DFT results

Q: What does r2SCAN meta-GGA give for Ag<sub>2</sub>Au<sub>9</sub>Al<sub>4</sub> in #164?
A: The interband ε<sub>2</sub> at 0.5 eV is 108, the interband ε<sub>2</sub> at 0.75 eV is 71, the interband ε<sub>2</sub> at 1 eV is 43, the interband ε<sub>2</sub> at 1.25 eV is 26, the interband ε<sub>2</sub> at 1.5 eV is 18 and the interband ε<sub>2</sub> at 2 eV is 9.9.

Q: What does r2SCAN meta-GGA give for YMgPt<sub>2</sub>Ge<sub>2</sub> in #164?
A: The interband ε<sub>2</sub> at 0.5 eV is 20, the interband ε<sub>2</sub> at 0.75 eV is 31, the interband ε<sub>2</sub> at 1 eV is 25, the interband ε<sub>2</sub> at 1.25 eV is 17, the interband ε<sub>2</sub> at 1.5 eV is 16 and the interband ε<sub>2</sub> at 2 eV is 9.6.